Task: estimate the a hydrogen-like model (on r2SCAN's band mass) result for interstitial Na in Sr3Ga2O6 (I4/mmm) (remark: a hydrogen-like estimate).
Answer: defect's donor level, below the conduction-band bottom 0.02 eV and defect's deepest level, from the nearer band edge 0.02 eV

Q: What does r²SCAN give for orthorhombic Sc4SbS2 (Cmcm, orthorhombic)?
A: The net magnetic moment is 0.0 μB per atom.